With r²SCAN, we obtain for SmCo4B (P6/mmm) a shortest Co–B bond length of 2.06 Å, a d_NN(Co–Co) of 2.43 Å and a shortest Sm–Co bond length of 2.92 Å.
With r²SCAN, we obtain for SrYAu2Ga4 (Amm2) a bulk modulus B of 83 GPa.
With r²SCAN, we obtain for La2Pd4GaAl3 (P-4m2) a La 5d electron count per atom (filled states) of 2.0, a lanthanum 5d band centre (filled states only, Fermi level at zero) of -2.37 eV, a La 4f electron count per atom (filled states) of 0.2, a lanthanum 4f band centre (filled states only, Fermi level at zero) of -1.93 eV, a Pd 4d electron count per atom (filled states) of 9.3 and a palladium 4d band centre (filled states only, Fermi level at zero) of -3.60 eV.
Calculations on PrOsPO (P4/nmm) with r²SCAN yield a ħω_p of 3.01 eV, a v_F,rms of 5.78 ×10⁵ m/s, a figure of merit ρ_0λ of 31.9 ×10⁻¹⁶ Ω m², a minimum plasma frequency of 0.39 eV, a largest principal plasma frequency of 3.68 eV and a product of resistivity and electron mean free path along the most favourable axis of 21.4 ×10⁻¹⁶ Ω m².